r²SCAN molecular dynamics predicts that one impact of a neutral 15 eV Ar atom on fluorinated (1̄11) surface of monoclinic HfO₂ with 18.3 fluorine atoms per square nanometer (incident along the normal, on a line that passes 1.14 Å from F 1.0 Å above the top and 1.30 Å from Hf 0.5 Å below the top, slab at 0 K, depths below the host's highest atom, negative above it) (remark: the total energy wasn't well conserved; one trajectory, not a mean) has an E_k(projectile) at t = 1.3 fs of 15.02 eV, an E_k(projectile) at t = 8.9 fs of 14.92 eV, an E_k(projectile) at t = 16.7 fs of 13.82 eV, an E_k(projectile) at t = 25.1 fs of 9.61 eV, an E_k(projectile) at t = 35.6 fs of 6.12 eV and an E_k(projectile) at t = 52.1 fs of 0.99 eV.
r²SCAN molecular dynamics predicts that one impact of a neutral 4 eV Xe atom on clean Pt(111) (incident at 45° from the normal, on a line that passes 1.53 Å from Pt at the top and 1.54 Å from Pt at the top, slab at 0 K, depths below the host's highest atom, negative above it) (remark: one trajectory, not a mean) has an E_k(projectile) at t = 1.3 fs of 4.06 eV, an E_k(projectile) at t = 27.2 fs of 4.09 eV, an E_k(projectile) at t = 53.7 fs of 4.11 eV, an E_k(projectile) at t = 80.2 fs of 4.03 eV, an E_k(projectile) at t = 107.2 fs of 3.70 eV and an E_k(projectile) at t = 136.3 fs of 2.66 eV.